First-principles data

Calculations on neutral antisite Sn on the Pd sublattice (11-fold site) in Pd<sub>5</sub>SeSn in P4/mmm (28-atom simulation cell, with respect to the elemental phases) with HSE06 (remark: doubtful: it includes the strain energy of another functional's geometry) yield an energy of formation of 1.12 eV.
Calculations on neutral Cu in an interstitial position in Ge<sub>3</sub>Sb<sub>2</sub>SeTe<sub>5</sub> in Cm (33-atom simulation cell, with respect to the elemental phases) with MACE-MPA-0 (machine-learned potential) (remark: doubtful: it includes the strain energy of another functional's geometry) yield an energy of formation of 0.99 eV.
With HSE06, we obtain for a neutral N vacancy (next to 3 Ga and 1 Y) in YGa6AlN8 in P-42m (32-atom cell, from the pure elements) (remark: doubtful: it includes the strain energy of another functional's geometry) an energy of formation of 3.06 eV.
With PBEsol, we obtain for a neutral Sb-on-Te antisite (site 1 of 3) in a sheet of Sb4SeTe5 (20-atom cell, from the pure elements) an energy of formation of 0.91 eV.
Calculations on a neutral vacant Si site in CMo<sub>2</sub>Si in P-6m2 (36-atom simulation cell, with respect to the elemental phases) with PBEsol yield an energy of formation of 1.87 eV.
Calculations on a neutral vacant Bi site in B<sub>2</sub>Bi<sub>2</sub>Rh<sub>6</sub>Sn<sub>3</sub> in P-62m (26-atom simulation cell, with respect to the elemental phases) with r²SCAN yield an energy of formation of 1.74 eV.
With r²SCAN, we obtain for a neutral vacant Ca site in potassium calcium trichloride in Cmcm (30-atom simulation cell, with respect to the elemental phases) (remark: doubtful: the cell, or its vacuum, may be too small for this result) an energy of formation of 10.04 eV.
Calculations on a neutral Zn vacancy in Sr2ZnGeN in P-1 (30-atom cell, from the pure elements) with vdW-DF-C09 (remark: doubtful: it includes the strain energy of another functional's geometry) yield an energy of formation of 0.25 eV.
Calculations on a neutral vacant Ag site (site 1 of 2) in Ag<sub>4</sub>AlAu in Cmmm (36-atom simulation cell, with respect to the elemental phases) with HSE06 (remark: doubtful: it includes the strain energy of another functional's geometry) yield an energy of formation of 0.67 eV.
With r²SCAN, we obtain for a neutral vacant Fe site (site 2 of 2) in FeKSSe in P2 (48-atom simulation cell, with respect to the elemental phases) an energy of formation of 3.11 eV.
Calculations on a neutral In vacancy (site 2 of 8) in In8As3Sb5 in R3m (48-atom cell, from the pure elements) with LDA (remark: doubtful: it includes the strain energy of another functional's geometry) yield an energy of formation of 2.50 eV.
Calculations on a neutral Ca self-interstitial in Ca<sub>5</sub>HP<sub>3</sub> in P6<sub>3</sub>/mcm (36-atom simulation cell, with respect to the elemental phases) with LDA (remark: doubtful: it includes the strain energy of another functional's geometry) yield an energy of formation of 2.07 eV.
Calculations on a neutral Ag self-interstitial in AgCa<sub>3</sub>S<sub>8</sub>Y<sub>3</sub> in R-3m (30-atom simulation cell, with respect to the elemental phases) with LAK (remark: doubtful: it includes the strain energy of another functional's geometry) yield an energy of formation of 0.27 eV.
Calculations on neutral H in an interstitial position in Se<sub>6</sub>TiZr<sub>2</sub> in P-3m1 (36-atom simulation cell, with respect to the elemental phases) with MS1 (remark: doubtful: it includes the strain energy of another functional's geometry) yield an energy of formation of 2.61 eV.
With LDA, we obtain for a neutral vacant Ga site (site 1 of 4) in AlAs<sub>3</sub>Ga<sub>2</sub> in P3m1 (36-atom simulation cell, with respect to the elemental phases) (remark: doubtful: it includes the strain energy of another functional's geometry) an energy of formation of 3.43 eV.
Calculations on neutral He in an interstitial position in β-quicksilver (32-atom simulation cell, with respect to the elemental phases) with r²SCAN (remark: doubtful) yield an energy of formation of 0.48 eV.
With SOGGA11, we obtain for a neutral Li interstitial in MgS in F-43m (54-atom cell, Mg-rich) (remark: doubtful: it includes the strain energy of another functional's geometry) an energy of formation of 0.02 eV.
Calculations on a neutral Sc interstitial in Sc8InS4 in I4/m (26-atom cell, from the pure elements) with r²SCAN+rVV10 (remark: doubtful: it includes the strain energy of another functional's geometry) yield an energy of formation of 2.89 eV.
Calculations on a neutral Cu vacancy in TaNi4Cu in F-43m (24-atom cell, from the pure elements) with PET-MAD-S 1.6 (machine-learned potential) yield an energy of formation of 1.88 eV.
Calculations on a neutral vacant O site (site 3 of 5) in Bi<sub>3</sub>NbO<sub>7</sub> in C222<sub>1</sub> (44-atom simulation cell, with respect to the elemental phases) with vdW-DF2 (remark: doubtful: it includes the strain energy of another functional's geometry) yield an energy of formation of 3.97 eV.
Calculations on neutral H in an interstitial position in In<sub>2</sub>NP in P3m1 (36-atom simulation cell, with respect to the elemental phases) with MACE-MPA-0 (machine-learned potential) yield an energy of formation of -0.48 eV.
Calculations on a neutral vacant Ge site (site 4 of 4) in Ge<sub>7</sub>Y<sub>4</sub> in P2<sub>1</sub> (supercell of 44 atoms, under yttrium-rich conditions) with PET-MAD-S 1.6 (machine-learned potential) (remark: doubtful) yield an energy of formation of -1.34 eV.
With optPBE-vdW, we obtain for a neutral Zn-on-Be antisite in BeCdZn2S4 in R3m (32-atom cell, from the pure elements) (remark: doubtful: it includes the strain energy of another functional's geometry) an energy of formation of 0.36 eV.
Calculations on a neutral B interstitial in Ca3YAl8 in P3m1 (36-atom cell, from the pure elements) with r²SCAN-L (remark: doubtful: it includes the strain energy of another functional's geometry) yield an energy of formation of 1.20 eV.